{"formula": "shorted PbZr0.5Ti0.5O3-based FeCAP (P4mm phase, (001) orientation) with Ir(001) electrodes", "case": "17 cation planes thick, ending in PbO, ordered alloy, fcc Ir strained to fit the film, abrupt single-domain model, planes counted from the interface that the polarization points away from", "xc": "r2SCAN+rVV10", "remark": "not checked against measurements", "average atoms-in-molecules (AIM) charge per cation in cation layer 13 [e]": 1.40, "average atoms-in-molecules (AIM) charge per cation in cation layer 14 [e]": 2.45, "average atoms-in-molecules (AIM) charge per cation in cation layer 15 [e]": 1.40, "average atoms-in-molecules (AIM) charge per cation in cation layer 16 [e]": 2.45, "average atoms-in-molecules (AIM) charge per cation in cation layer 17 [e]": 1.04}